Simulation summary

crystal, system, theory, remark, result
near-interfacial Si DB (three back bonds to O) with added Br in a stack of SiO₂ on {0001}-oriented 4H-SiC, "d = 4.6 Å into a-SiO₂ from interface 1, 4H-SiC(0001) Si face / a-SiO₂", hybrid DFT (HSE06), "one site in one model; the site was built around H, so may be tight; a lower structure may be missing; not checked against measurements", "energy required to remove the Br atom to a free neutral atom at fixed defect charge 0 3.79 eV; E_bind relative to an isolated Br atom (Fermi energy at the 4H-SiC VBM, positive for exothermic binding) 1.72 eV; energy released on binding a free Br atom with the Fermi level in the middle of the 4H-SiC band gap 3.29 eV; BE w.r.t. free Br atom (positive = bound, E_F at 4H-SiC CB edge) 3.76 eV"
a Si dangling bond (backed by two O and one Si) with added Br near the interface of SiO2 on Si(001) (model 2), 0.9 Å into the amorphous SiO2 from interface 1, hybrid DFT (HSE06), "one site in one model; a nearby site is lower; a lower state of another sort isn't counted; the site was built around H, so may be tight; a lower structure may be missing; its depth differs with its charge; not checked against measurements", energy required to remove the Br atom to a free neutral atom at fixed defect charge 0 3.55 eV